First-principles data

Ba3PtZn3 (C2/m) by r2SCAN → Ba 5d partial density of states at the Fermi level per eV per Ba atom 0.84, Pt 5d partial density of states at the Fermi level per eV per Pt atom 0.14, Zn 3d partial density of states at the Fermi level per eV per Zn atom 0.005